DFT results

We ran DFT-PBEsol on Ge3C (space group P3m1) and found that its average DOS within approximately ±0.4 eV of the Fermi level is 0.210 states/eV per atom.